Computed values

r2SCAN on r2SCAN+rVV10 geometries gives the reaction Si-C + CH3OH → Si-OCH3 + H-C of one molecule with one Si-C bond in organosilicate glass (SiCOH) with CH2 as a quarter of its bridges (modelled as Si32C16O48H32) (at one 1.84 Å bond picked for a low product, with the attacked Si bonded to 3 O and 1 C, and the leaving C to 2 H and 2 Si at angles of 106°, 111° and 117° to the bond) (remark: not checked against measurements; the glass is a bond-switching model) an energy of the molecule beside the bond before it reacts (relative to the free gas and the empty glass) of -0.36 eV. RPBE on r2SCAN geometries predicts that Fe migration by the vacancy mechanism in RhAl (Pm-3m) (on Rh's site, paired with a vacancy of Rh, rich limits set by the pure elements or spontaneous vacancies, ignoring other compounds) (remark: the same calculation in r2SCAN missed its lab check; an upper bound; diffusion in real samples may be far faster) has an activation energy of diffusion with equilibrium vacancies (Rh-rich) of 5.08 eV and an activation energy of diffusion with equilibrium vacancies (Al-rich) of 3.50 eV. HSE06 on r2SCAN+rVV10 geometries predicts that Ga-doped monoclinic ZrO2 (P21/c) with Ga on 6.25% of cation sites and charge-compensating vacancies on 1.56% of O sites (in-plane lattice fixed to the polar phase's (111) plane at +3% biaxial strain, most stable orientation of this phase, one Zr30Ga2O63 special quasirandom structure) (remark: not checked against measurements; the polar phase is strongly distorted) has a highest filled level relative to the polar Pca21 film's (aligned at the anions) of -0.13 eV and a lowest empty level relative to the polar Pca21 film's (aligned at the anions) of 0.03 eV. HSE06 on r2SCAN geometries gives an O atom (bonded to 2 In and 2 Zn; 3.45 Å from the defect) at an O vacancy (charge 0; the missing O was bonded to 1 In and 3 Zn; nearest metals Zn at 1.6 Å, In at 1.6 Å, Zn at 2.2 Å, Zn at 2.8 Å and In at 3.3 Å) in amorphous In-Zn mixed oxide with a molar In-to-Zn ratio of 1:2 (remark: such values missed their lab check; a learned potential made the glass; it may ionize in a larger cell) a quadrupole coupling C_Q of ¹⁷O of 1.53 MHz.